Calculated properties

- Sr2ScRh4As3 (P-4m2): r²SCAN formation enthalpy -0.93 eV atom⁻¹
- SrPt2In2 (C2/m): r²SCAN formation enthalpy -0.78 eV atom⁻¹
- La2Fe7 (R-3m): r²SCAN formation enthalpy 0.14 eV atom⁻¹
- Ni5As (C2/m): r²SCAN formation enthalpy -0.06 eV atom⁻¹
- InUS4 (P2/m): r2SCAN+rVV10 formation enthalpy -1.14 eV atom⁻¹
- Zr4CTe5 (C2/m): r2SCAN+rVV10 formation enthalpy -0.99 eV atom⁻¹
- Cs3Au2O4 (C2): r²SCAN formation enthalpy -0.99 eV atom⁻¹
- ordered CaNi2As0.5P1.5 (P-4m2): r²SCAN formation enthalpy -0.82 eV atom⁻¹
- CePdPb (P-62m): r²SCAN formation enthalpy -0.79 eV atom⁻¹
- C6H12CaCoO12 (C2/c): r2SCAN+U+rVV10 formation enthalpy -1.17 eV atom⁻¹
- CsRbPbS2 (C2/m): r2SCAN+rVV10 formation enthalpy -1.00 eV atom⁻¹
- Mn3TiO8 (R-3m): r2SCAN+U+rVV10 formation enthalpy -2.09 eV atom⁻¹
- MgNpO4 (Cmmm): r²SCAN formation enthalpy -3.04 eV atom⁻¹
- KBeAsO4 (I-4): r²SCAN formation enthalpy -2.09 eV atom⁻¹
- Ra2InO3Br (P4/nmm): r²SCAN formation enthalpy -2.39 eV atom⁻¹
- bromargyrite (AgBr): r²SCAN formation enthalpy -0.46 eV atom⁻¹ [measured: formation enthalpy = -23.78 kcal/mol (298.15 K)]
- Sc3Co2 (P-3m1): r²SCAN formation enthalpy -0.08 eV atom⁻¹
- LaPd2 (P6/mmm): r²SCAN formation enthalpy -0.77 eV atom⁻¹
- Na2ZrSi4O11·2H2O (P21/c): r²SCAN formation enthalpy -2.53 eV atom⁻¹
- Ba2NiPdIn4 (Amm2): r²SCAN formation enthalpy -0.54 eV atom⁻¹
- K2Hf3OF12 (R-3m): r²SCAN formation enthalpy -3.92 eV atom⁻¹
- Ba2CaPuO6 (C2/m): r2SCAN+U formation enthalpy -3.13 eV atom⁻¹ [measured: Ba2CaPuO6 (phase not stated): formation enthalpy = -3067.5 kJ/mol, or -3.1793 eV/atom (single crystal, 298.15 K)]
- GeHF5 (Cc): r2SCAN+rVV10 formation enthalpy -2.28 eV atom⁻¹
- KUOS2 (P21/m): r2SCAN+rVV10 formation enthalpy -2.12 eV atom⁻¹